Calculations on I6 In2 Pb1 (R3) with DFT-PBEsol yield a ΔHf of -0.69 eV/atom.
With RPA@r2SCAN, we obtain for CuAu-ordered GaAlAs2 (P-4m2) a ΔHf of -0.55 eV/atom.
Calculations on Mg2 Se4 Sn1 (I-42m) with r2SCAN+SOC yield a ΔHf of -0.99 eV/atom.
With rev-vdW-DF2, we obtain for Ag1 Au1 Rh1 Y1 (Pmmm) a ΔHf of -0.58 eV/atom.
With PET-OMat-S (machine-learned potential), we obtain for Al2 Nb1 Ru6 Ti3 (C2/m) a ΔHf of -0.70 eV/atom.
With DFT (LDA), we obtain for AgAlS2 (silver thioaluminate) (P-4m2) (remark: doubtful: it includes the strain energy of another functional's geometry) a ΔHf of -0.79 eV/atom.
With DFT-PBEsol, we obtain for Ag5 Cu1 La4 Pt2 (Fmm2) a ΔHf of -0.44 eV/atom.
Calculations on Al1 H1 Na1 Sb1 (P6_3mc) with DFT-PBEsol yield a ΔHf of -0.26 eV/atom.
With AM05, we obtain for V5TaIr2 (P-4m2) (remark: doubtful: it includes the strain energy of another functional's geometry) a ΔHf of -0.46 eV/atom.
Calculations on TaV2Mo5 (I4/mmm) with DFT-PBEsol yield a ΔHf of -0.12 eV/atom.
Calculations on Al1 Cu1 Hg2 S4 (I-42m) with DFT (LDA) yield a ΔHf of -0.60 eV/atom.
Calculations on CaAg2As2 (P-3m1) with DFT-HSE06 (remark: doubtful: it includes the strain energy of another functional's geometry) yield a ΔHf of -0.32 eV/atom.
With DFT-HSE06, we obtain for Ge5 Pb1 Sn2 (R3m) a ΔHf of 0.16 eV/atom.
With PET-OMAD-S (machine-learned potential), we obtain for Se1 Sr6 Te5 (C2/m) a ΔHf of -1.79 eV/atom.
Calculations on Al1 Nb1 Rh1 W1 (P4mm) with DFT-PBEsol yield a ΔHf of -0.26 eV/atom.
With DFT-r2SCAN, we obtain for Ge1 Hg1 Li2 S2 Te2 (C2) a ΔHf of -0.69 eV/atom.
Calculations on LaCuOS (lanthanum copper oxysulfide) (P4/nmm) with DFT-r2SCAN yield a ΔHf of -2.28 eV/atom.
Calculations on Au3 Mg1 Mn1 Sn1 (R3m) with SevenNet-0 (machine-learned potential) (remark: not the ground state) yield a ΔHf of -0.16 eV/atom.
Calculations on YTiInGa (F-43m) with r2SCAN+D3(BJ) (remark: not the ground state) yield a ΔHf of -0.37 eV/atom.
Calculations on Mo2 Nb1 Ta2 W1 (Cmmm) with optPBE-vdW yield a ΔHf of -0.14 eV/atom.
Calculations on LiGeNO (Pmmn) with DFT-PBEsol yield a ΔHf of -1.11 eV/atom.
With DFT-HSE06, we obtain for As1 Ca1 Ru1 (P-6m2) (remark: doubtful: it includes the strain energy of another functional's geometry) a ΔHf of -0.52 eV/atom.
With WC, we obtain for F6 Na1 Rb2 Zn1 (Fm-3m) a ΔHf of -2.39 eV/atom.
With DFT-HSE06, we obtain for Cu2 Mg1 Sn2 (C2/m) a ΔHf of -0.04 eV/atom.
Calculations on Al1 H2 Li1 (Cmcm) with DFT (LDA) (remark: doubtful: it includes the strain energy of another functional's geometry) yield a ΔHf of -0.13 eV/atom.
With DFT-PBEsol, we obtain for Cs1 Li1 Rb1 Sb1 (P2_1/m) a ΔHf of -0.47 eV/atom.
With r2SCAN+rVV10, we obtain for Hf1 S1 Te7 Zr3 (P3m1) a ΔHf of -1.14 eV/atom.
Calculations on Sc1 Ta5 (Cmmm) with DFT-HSE06 yield a ΔHf of 0.14 eV/atom.
With DFT-HSE06, we obtain for HfIr3 (Pm-3m) a ΔHf of -0.93 eV/atom.
With DFT-HSE06, we obtain for Ge5 S2 Te3 (Cm) a ΔHf of -0.08 eV/atom.
Calculations on Mo1 Nb1 Si4 Ti2 (Pmm2) with rSCAN (remark: doubtful: it includes the strain energy of another functional's geometry) yield a ΔHf of -0.35 eV/atom.
With DFT-PBEsol, we obtain for Mg1 Ni5 (Cmmm) a ΔHf of -0.03 eV/atom.